Computed values

At the HSE06 level, BSi₂As (I4̄2d) shows a lattice constant a of 5.076 Å, a lattice constant c of 10.03 Å, a density of 3.647 g/cm³, a mean distance to the nearest neighbour of 2.113 Å, a shortest distance from As to its first shell of neighbours of 2.386 Å and a longest distance from As to its first shell of neighbours of 2.386 Å.